DFT results

Formula; System; Functional; Remark; Result
non-crystalline InGaZnO4 formed by cooling at 3 kelvin per picosecond; "O atom (bonded to 1 In, 1 Ga and 2 Zn; 3.12 Å from the defect) at interstitial H (charge -1; as H on metal; nearest metals Zn at 1.6 Å, Zn at 1.8 Å, Ga at 2.8 Å, Ga at 3.0 Å and In at 3.1 Å)"; r2SCAN; "such values missed their lab check; a learned potential made the glass; usually not the lowest form at this charge"; "quadrupole coupling C_Q of ¹⁷O -3.53 MHz; field-gradient asymmetry η 0.48"
a-InGaZnO (In:Ga:Zn = 1:1:2); O atom (bonded to 2 Ga and 1 Zn at 1.85 to 1.95 Å), melt-quench model no. 3, without defects; LAK on r2SCAN geometries; "such values missed their lab check; a learned potential made the glass"; quadrupole coupling C_Q of ¹⁷O 3.34 MHz
amorphous oxide of Ga and Zn in the atomic ratio 5:1; "O atom (bonded to 3 Ga; 3.54 Å from the defect) at interstitial H (charge -1; as a hydroxyl; nearest metals Zn at 2.4 Å, Ga at 2.4 Å, Ga at 2.9 Å, Ga at 3.1 Å and Ga at 3.6 Å)"; r2SCAN; "such values missed their lab check; a learned potential made the glass; metals trap two of the electrons, and in HSE06 such forms are almost never as stable as charge +1; includes a lasting rearrangement of the glass"; "quadrupole coupling C_Q of ¹⁷O 5.93 MHz; field-gradient asymmetry η 0.15"
amorphous oxide of In and Ga in the atomic ratio 2:1; "O atom (bonded to 2 In and 1 Ga; 2.61 Å from the defect) at interstitial H (charge +1; as a hydroxyl; nearest metals Ga at 2.3 Å, Ga at 2.5 Å, In at 2.7 Å, In at 3.1 Å and In at 3.3 Å)"; LAK on r2SCAN geometries; "such values missed their lab check; a learned potential made the glass; includes a lasting rearrangement of the glass"; quadrupole coupling C_Q of ¹⁷O 3.49 MHz
amorphous In-Ga-Zn oxide (In:Ga:Zn = 2:1:1); O atom (bonded to 1 In, 1 Ga and 1 Zn at 1.83 to 2.11 Å), defect-free, quenched sample 7; HSE06 on r2SCAN geometries; "such values missed their lab check; a learned potential made the glass"; quadrupole coupling C_Q of ¹⁷O 3.05 MHz
amorphous In-Ga-Zn oxide (In:Ga:Zn = 3:1:2); "O atom (of a hydroxyl; neighbours Ga at 1.94 Å (which has 5 O), In at 2.26 Å (7 O); H at 0.975 Å; 0.97 Å from the defect) at interstitial H (charge -1; as a hydroxyl; nearest metals Ga at 2.4 Å, In at 2.6 Å, Zn at 2.7 Å, In at 2.7 Å and In at 2.9 Å)"; HSE06 on r2SCAN geometries; "such values missed their lab check; a learned potential made the glass; metals trap two of the electrons, and in HSE06 such forms are almost never as stable as charge +1; includes a lasting rearrangement of the glass"; "quadrupole coupling C_Q of ¹⁷O -6.48 MHz; field-gradient asymmetry η 0.88"
glassy Ga2O3; O atom (bonded to 4 Ga at 1.88 to 2.15 Å), melt-quench model no. 3, without defects; r2SCAN; "such values missed their lab check; a learned potential made the glass"; "quadrupole coupling C_Q of ¹⁷O 3.08 MHz; field-gradient asymmetry η 0.33"
a-InGaZnO (In:Ga:Zn = 1:3:2); "O atom (bonded to 2 Ga and 1 Zn; 2.67 Å from the defect) at an O vacancy holding one H (charge -1; as H on metal; the missing O was bonded to 1 In and 2 Ga; nearest metals Ga at 1.8 Å, Ga at 2.0 Å, Ga at 2.8 Å, In at 3.0 Å and Zn at 3.3 Å)"; LAK on r2SCAN geometries; "such values missed their lab check; a learned potential made the glass; metals trap two of the electrons, and in HSE06 such forms are almost never as stable as charge +1; includes a lasting rearrangement of the glass"; quadrupole coupling C_Q of ¹⁷O 5.46 MHz